{"compound": "the gas-phase ligand exchange GeCl4 + Al(C2H5)3 → GeCl3CH2CH3 + Al(C2H5)2Cl", "method": "PBE0-D3(BJ)//ωB97X-D3(BJ)", "remark": "not checked against measurements", "activation enthalpy at 298 K (from separated reactants, singlet path) [kJ/mol]": 35.3}